mBEEF gives rhombohedral perovskite NbKO3 (+4.5% shear, axes [11-20] and [1-100]) a theoretical smallest valence-to-conduction band gap at the same k-point of 4.093 eV.
optB86b-vdW gives Sn3WS6Te2 (P3m1) (remark: doubtful: it includes the strain energy of another functional's geometry) a ΔE_f of -0.25 eV per atom.